Simulation summary

Formula & System & Theory & Remark & net Pt atom uptake per ALD cycle at 200 °C [atoms/nm²] & net Si atom uptake per ALD cycle at 200 °C [atoms/nm²] \\
\hline
thermal ALD of PtSi on Si-terminated PtSi(011) (axes b < a < c) from Pt(CH3)2(CO)2, then SiH3Cl & doses: 10 Pa for 2 s then 100 Pa for 10 s, with 5 s purges & a mean-field microkinetic model on RPBE//rev-vdW-DF2 (worse than guessing on published processes) & this model missed its lab check; growth from the precursor alone may be false; the model has no sink for the precursor's carbon, so any that stays limits growth; some by-products' volatility is assumed; saturation is unsure, as dense layers rebuild the surface; no growth of PtSi, with solid C favoured; that may be false, as this functional puts deposition too far uphill & 0.00 & 0.00 \\